formula & space group & theory & calculated band gap [eV] \\
\hline
AlBi2Ga & P-4m2 & B3LYP & 0.5 \\